HISS + one-dimensional multiphonon theory with HSE06 coupling predicts that S on N's site next to interstitial H in wurtzite GaN [P63mc] (net spin 1 μB at charge +1 and 0 μB at charge 0, in a metastable form at charge +1) (remark: one charge is never the lowest (negative U); the pair isn't bound at some charges; such values missed their lab check badly, and real capture can be far faster) has a direct multiphonon hole capture cross-section at room temperature, charge state 0 of 1.8e-17 cm².
DD-r2SCAN + one-dimensional multiphonon theory with HSE06 coupling predicts that Ru in an interstitial position in ZB gallium arsenide (net spin 1 μB at charge +1 and 2 μB at charge 0) (remark: the carrier changes its orbital on the way; from an extrapolated curve; other routes probably dominate; such values missed their lab check badly, and real capture can be far faster) has a direct multiphonon hole capture cross-section at room temperature, charge state 0 of 1.1e-20 cm².
HSE06 + one-dimensional multiphonon theory gives a pair made of a missing O atom and a Sr dopant on a Hf site in m-hafnium oxide (on the O site with 3 Hf neighbours at a mean 2.08 Å, net spin 1 μB at charge +1 and 0 μB at charge 0) (remark: one charge is never the lowest (negative U); the host also self-traps holes; from an extrapolated curve; such values missed their lab check badly, and real capture can be far faster) a direct multiphonon hole capture cross-section at room temperature, charge state 0 of 2e-15 cm², a direct multiphonon hole capture cross-section at 150 K, charge state 0 of 6.8e-16 cm², a direct multiphonon hole capture cross-section at 450 K, charge state 0 of 3.4e-15 cm², a hole trapping coefficient at room temperature via direct multiphonon emission, trap charge state 0 prior to capture of 1.3e-08 cm³/s and an activation energy of the hole capture cross section near 300 K for charge state 0 of 0.04 eV.
HISS + one-dimensional multiphonon theory with HSE06 coupling gives a pair made of a missing Ga atom and a N dopant on an O site in β-gallium oxide [C2/m] (on the Ga site with 4 O neighbours at a mean 1.84 Å and the O site with 3 Ga neighbours at a mean 1.87 Å, net spin 1 μB at charge -1 and 0 μB at charge -2, in a metastable form at charge -2) (remark: one charge is never the lowest (negative U); such values missed their lab check badly, and real capture can be far faster) a σ_n (direct multiphonon, 300 K, q = -1) of 2e-19 cm².